Calculated properties

We ran PBEsol on Zr3HfO8 (Pmm2) (+1.5% uniaxial strain along [100]) and found that its unit-cell edge length a is 3.632 angstrom, its b is 7.093 angstrom, its cell length c is 5.159 angstrom, its density ρ is 7.247 g/cm^3, its average nearest-neighbor distance is 2.070 angstrom and its shortest Hf–neighbor distance in the first coordination shell is 2.056 angstrom. When Mo₂S₃Se (#11) (biaxially strained by +2.4% in the (001) plane) is calculated with r2SCAN+D3(BJ), the unit-cell edge length a is 5.674 angstrom, the b is 3.278 angstrom, the cell length c is 12.43 angstrom, the density ρ is 5.271 g/cm^3, the average nearest-neighbor distance is 2.437 angstrom and the shortest Se–neighbor distance in the first coordination shell is 2.536 angstrom.